Pd2Si (space group P31m), neutral H interstitial, 27-atom cell | PBE | electronic density of states near the Fermi level (within about 0.4 eV): 0.165 states/eV per atom
PdNb2Se6, sheet | r2SCAN | electronic density of states near the Fermi level (within about 0.4 eV): 0.177 states/eV per atom
ZrNbCN (space group P4/mmm) | r2SCAN | electronic density of states near the Fermi level (within about 0.4 eV): 0.362 states/eV per atom
LiCo2O4 (space group Imma), Li-site Na, 1 in 4 | PBEsol | electronic density of states near the Fermi level (within about 0.4 eV): 0.591 states/eV per atom | total spin moment per cell: 0.001 μ_B | largest local spin magnetic moment μ_spin: 2.324 μ_B